Calculated properties

## monoclinic MnSb₄Se₇ [C2/m], Vac(Sb)⁰ center (7-fold site), 36 atoms per supercell
PBEsol+DMFT results
remark: not the ground state
maximum long-time d-shell magnetic moment in the paramagnetic phase: 4.632 μB
largest equal-time local magnetic moment of any d shell: 4.675 μB

## trigonal CV₂ [P3̄m1]
PBEsol+DMFT results
maximum long-time d-shell magnetic moment in the paramagnetic phase: 0.106 μB
largest equal-time local magnetic moment of any d shell: 1.779 μB